First-principles data

* HF2⁻-mediated Sc–O bond scission in the Sc2O3 model cluster Sc(OH)F(H2O)-OSc(OH)2(H2O) in water, 3 additional explicit water molecules, 1 M etchant, pathway in which the metal first binds the incoming group: ωB97M-V/SMD//B3LYP-D4 (remark: this method missed its lab check; includes the metal's uptake of water; the metal may hold too few waters; forms with a further bridge, which can be much lower, were left out) relative electronic energy of the third intermediate, uncleaved bond and a newly bound group other than H2O on the metal, referenced to the infinitely separated reactants -211.7 kJ mol⁻¹, ΔE_elec of TS4 (Sc–O cleavage) vs. separated reactants -192.9 kJ mol⁻¹
* the aqueous cleavage of the Si-N bond of Si(NH2)(OH)2-NH2 (a cluster model of silicon nitride) by HF with H3PO4, 3 further explicit waters, etchant at 1 mol/L, its parts already together, associative path: ωB97M-V/SMD//B3LYP-D4 (remark: this method missed its lab check) electronic energy of adduct INT3 minus the sum of the electronic energies of the isolated reactants -177.8 kJ mol⁻¹, ΔE_elec of TS4 (Si–N cleavage) vs. separated reactants -106.2 kJ mol⁻¹, ΔEel(separated reactants → product complex) -208.8 kJ mol⁻¹
* Si–N bond cleavage in the silicon nitride cluster model Si(NH2)2(OH)-N(SiH3)2 by HF with HCl in aqueous solution, with 3 extra water molecules treated explicitly, 1 mol L⁻¹ preassembled etchant, via an associative pathway: ωB97M-V/SMD//B3LYP-D4 (remark: this method missed its lab check) electronic energy of adduct INT3 minus the sum of the electronic energies of the isolated reactants -200.2 kJ mol⁻¹, electronic energy change from the separated reactants to the fourth transition state (transfer of hydrogen) -168.3 kJ mol⁻¹, electronic energy change from the separate reactants to the fourth intermediate (adduct) -168.3 kJ mol⁻¹, electronic energy of TS5 relative to separated reactants, H transfer -142.6 kJ mol⁻¹, relative electronic energy of adduct IM5 (separated reactants as zero) -205.1 kJ mol⁻¹, ΔE(TS6) relative to separated reactants, Si-N bond cleavage -184.4 kJ mol⁻¹
* Zr–O bond cleavage in the zirconium silicate cluster model Zr(OSiH3)2(OH)–OSiH3 by aqueous H2O2 with the reagent's O–O bond left intact, 3 additional explicit water molecules, 1 M etchant, pathway in which the metal first binds the incoming group: ωB97M-V/SMD//B3LYP-D4 (remark: this method missed its lab check; includes the metal's uptake of water; the metal may hold too few waters; forms with a further bridge, which can be much lower, were left out) relative electronic energy of the third intermediate, uncleaved bond and a newly bound group other than H2O on the metal, referenced to the infinitely separated reactants -101.8 kJ mol⁻¹, ΔE_elec of TS4 (Zr–O cleavage) vs. separated reactants -75.4 kJ mol⁻¹, ΔEel(separated reactants → product complex) -98.2 kJ mol⁻¹
* H2O2-mediated cleavage of the Ge–N bond in aqueous solution (O–O bond preserved, oxidised germanium nitride surface modelled as a GeF3-NHGe(OH)3 cluster), 3 additional explicit H₂O, etchant at 1 mol L⁻¹, associative reaction path: ωB97M-V/SMD//B3LYP-D4 (remark: this method missed its lab check) electronic energy of adduct INT3 minus the sum of the electronic energies of the isolated reactants -109.5 kJ mol⁻¹, electronic energy of the fourth transition state relative to the separated reactants (Ge-O forms and H transfer) -91.4 kJ/mol, electronic energy change from the separate reactants to the fourth intermediate (adduct) -121.9 kJ mol⁻¹, electronic energy of TS5 relative to separated reactants, H transfer -122.6 kJ mol⁻¹, relative electronic energy of adduct IM5 (separated reactants as zero) -129.9 kJ mol⁻¹, ΔEel(separated reactants → product complex) -122.0 kJ mol⁻¹